First-principles data

Task: estimate the HSE06 result for NaLiAs2S4 [Pc].
Answer: calculated minimum direct energy gap 1.99 eV

Task: estimate the HSE06 result for RbZnPS4 [I-4].
Answer: calculated minimum direct energy gap 3.98 eV